LAK on r²SCAN geometries predicts that an In atom (bonded to 5 O and 1 H; to 5 O without the defect; 2.25 Å from the defect) at an O vacancy holding one H (charge +1; as H on metal; the missing O was bonded to 2 Ga and 1 Zn; nearest metals Zn at 2.0 Å, Ga at 2.5 Å, Ga at 3.3 Å, In at 3.6 Å and In at 3.7 Å) in low-density a-InGaZnO$_{4}$ model with ρ = 4.75 g·cm⁻³ (remark: such values missed their lab check, which had only other elements; a learned potential made the glass; includes a lasting rearrangement of the glass) has a ¹¹⁵In quadrupole coupling C_Q (eQV_zz/h) of 145 MHz.
HSE06 on r²SCAN geometries gives an In atom (bonded to 5 O; 3.85 Å from the defect) at interstitial H (charge -1; as H on metal; nearest metals In at 1.9 Å, In at 2.1 Å, In at 3.0 Å, Zn at 3.3 Å and Ga at 3.6 Å) in a-InGaZnO (In:Ga:Zn = 4:2:3) (remark: such values missed their lab check, which had only other elements; a learned potential made the glass; usually not the lowest form at this charge; the sign means little, as η is near 1) a ¹¹⁵In quadrupole coupling C_Q (eQV_zz/h) of 90 MHz.
r2SCAN meta-GGA predicts that an In atom (bonded to 5 O at 2.05 to 2.20 Å) in amorphous In-Ga-Zn oxide (In:Ga:Zn = 5:1:3) (defect-free, quenched sample 3) (remark: such values missed their lab check, which had only other elements; a learned potential made the glass) has a ¹¹⁵In quadrupole coupling C_Q (eQV_zz/h) of -118 MHz and an asymmetry parameter η of the electric field gradient tensor of 0.21.
LAK on r²SCAN geometries gives an In atom (bonded to 5 O; to 6 O without the defect; 3.42 Å from the defect) at interstitial H (charge -1; as a hydroxyl; nearest metals Ga at 2.5 Å, In at 2.6 Å, In at 2.9 Å, Ga at 3.0 Å and In at 3.1 Å) in amorphous In-Ga oxide (In:Ga = 3:1) (remark: such values missed their lab check, which had only other elements; a learned potential made the glass; metals trap two of the electrons, and in HSE06 such forms are almost never as stable as charge +1) a ¹¹⁵In quadrupole coupling C_Q (eQV_zz/h) of -230 MHz.
HSE06 on r²SCAN geometries predicts that an In atom (bonded to 6 O at 2.06 to 2.40 Å) in amorphous In$_{2}$O$_{3}$ (a-In$_{2}$O$_{3}$) (sample 4, generated by quenching, no defect introduced) (remark: such values missed their lab check, which had only other elements; a learned potential made the glass; the sign means little, as η is near 1) has a ¹¹⁵In quadrupole coupling C_Q (eQV_zz/h) of 255 MHz.